Task: estimate the r²SCAN result for Ca5Rh2 (C2/c).
Answer: Bader volume averaged over Ca sites 18.0 Å3 and Bader volume averaged over Rh sites 53.2 Å3